According to HSE06+D3(BJ), C₁₀H₂₀MgO₁₂ (#2) (P = 0.5 GPa) has a conduction-band effective mass of 1.98 mₑ.
According to LDA, C₂H₆Mg (#14) has a conduction-band effective mass of 0.51 mₑ.
According to PBEsol, RbMgCuTe₂ (#119) (+2% strain applied along the [110] axis) has a conduction-band effective mass of 0.16 mₑ.
According to LDA, PbSnTe₂ (#2) (remark: doubtful: the gap is so narrow that the bands may be inverted) has a conduction-band effective mass of 0.18 mₑ.
At the optB88-vdW level, Ba₃In₂O₆ (#139) (+0.75% strain applied along the [100] axis) shows a conduction-band effective mass of 0.30 mₑ.
At the r2SCAN level, PbAs2S4 (R-3m) shows a conduction-band effective mass of 0.23 mₑ.
At the r2SCAN level, Rb₄In₄As₃P (#1) (at the lattice parameters of K₄In₄As₃P) (remark: doubtful) shows a conduction-band effective mass of 0.37 mₑ.
At the rVV10 level, C2H6Zn (P21/c) shows a conduction-band effective mass of 0.61 mₑ.
According to HISS+SOC, Cd₂HfZrN₄ (#10) (remark: doubtful) has a conduction-band effective mass of 0.76 mₑ.
At the PBEsol level, Ba₂Mg₃Sb₂O₂ (#139) shows a conduction-band effective mass of 0.26 mₑ.
According to LDA, B2 strontium telluride (P = 1 GPa) (remark: doubtful: the gap is so narrow that the bands may be inverted) has a conduction-band effective mass of 0.35 mₑ.
According to r2SCAN+D3(BJ), γ-glycine (C₂H₅NO₂) (#144) (P = 1 GPa) has a conduction-band effective mass of 2.09 mₑ.